Calculated properties

At the r2SCAN level, a neutral Mo-on-Ta antisite (site 1 of 2) in Ta2WMoP4 (Cm) (24-atom cell, from the pure elements) shows a ΔE_f of 0.65 eV.
According to PBEsol, a neutral Ge-on-W antisite in GeMoSi5W2 (#42) (supercell size: 27 atoms, reference: pure elements) (remark: doubtful: it includes the strain energy of another functional's geometry) has a ΔE_f of 5.04 eV.
At the MACE-MPA-0 (machine-learned potential) level, a neutral Si-on-Se antisite in HgSe4SiZn (#82) (supercell size: 35 atoms, reference: pure elements) shows a ΔE_f of 2.28 eV.
According to r2SCAN, a neutral vacancy on the H sublattice in fluorite-type H2Nb (#225) (48-atom supercell, Nb-rich conditions) has a ΔE_f of -0.10 eV.
According to PBE, the neutral Ni self-interstitial in millerite (NiS) (#160) (30-atom supercell, Ni-rich conditions) (remark: doubtful: it includes the strain energy of another functional's geometry) has a ΔE_f of 1.10 eV.
At the r2SCAN level, a neutral Cd-on-Zn antisite (site 2 of 2) in CdO2Zn (#156) (supercell size: 32 atoms, reference: pure elements) shows a ΔE_f of 0.88 eV.
According to PBEsol, a neutral vacancy on the S sublattice in Na2S2Zn (#72) (supercell size: 30 atoms, reference: pure elements) (remark: doubtful: it includes the strain energy of another functional's geometry) has a ΔE_f of 3.42 eV.
According to LDA, a neutral C vacancy (site 3 of 4) in MoSi3C4 (P3m1) (32-atom cell, from the pure elements) (remark: doubtful: it includes the strain energy of another functional's geometry) has a ΔE_f of 1.63 eV.